[DFT-HSE06] monoclinic La2ScGaO6 (lanthanum scandium gallium oxide) [C2/m], keeping the La2ScAlO6 lattice: conduction-band effective mass = 0.76 m0
[DFT-PBEsol] tetragonal Ti4CrS4 (titanium chromium sulfide) [I4/m], keeping the V4CrS4 lattice: density of states within about 0.2 eV of the Fermi energy = 0.401 states/eV per atom